DFT results

| Formula | Space group | Case | Functional | Remark | Result |
|---|---|---|---|---|---|
| Au2AlPbO4 | P-6m2 | (2,2) superlattice | PBE | - | near-Fermi-level density of states (DOS, window half-width ≈ 0.4 eV) 0.245 states/eV per atom |
| Eu2STe | P4/mmm | - | r²SCAN+rVV10 | - | near-Fermi-level density of states (DOS, window half-width ≈ 0.4 eV) 0.732 states/eV per atom; near-EF spin polarization 82.21 %; maximum site-projected spin moment 6.526 μB |
| Mn6ZnHgCN | P4mm | 1 + 1 superlattice | PBE | - | near-Fermi-level density of states (DOS, window half-width ≈ 0.4 eV) 0.726 states/eV per atom; near-EF spin polarization -11.36 % |
| cesium hexabromotungstate(IV) | Fm-3m | - | PBE | doubtful | near-Fermi-level density of states (DOS, window half-width ≈ 0.4 eV) 0.811 states/eV per atom |
| A15 Mo3Si | Pm-3n | - | SCAN | - | near-Fermi-level density of states (DOS, window half-width ≈ 0.4 eV) 0.424 states/eV per atom |
| TiReS2TeSe | P3m1 | (1,1) superlattice | r²SCAN+rVV10 | - | near-Fermi-level density of states (DOS, window half-width ≈ 0.4 eV) 0.671 states/eV per atom |
| Hf2SeTe3 | P3m1 | - | r2SCAN | - | near-Fermi-level density of states (DOS, window half-width ≈ 0.4 eV) 0.199 states/eV per atom |
| C15 HfZn2 | Fd-3m | - | PBEsol | doubtful: the average over energy may be far from the value at the Fermi level itself, and can even change the other way | near-Fermi-level density of states (DOS, window half-width ≈ 0.4 eV) 0.891 states/eV per atom |